| crystal | space group | theory | magnetic moment on the copper atom [μB] |
|---|---|---|---|
| Cu2Sc7Se2 | Imm2 | DFT (r2SCAN) | 0.03 |